Computed values

NaLi2CrF6 [R-3] | WC (remark: doubtful) | hole mass (harmonic mean over directions) 9.033 m_e
PtVMoS6 [Cm], in the unit cell of PtVMoSe6 | r2SCAN+rVV10 | mean distance to the nearest neighbour 2.384 Å | mean distance from the S site to its 3 nearest neighbours 2.428 Å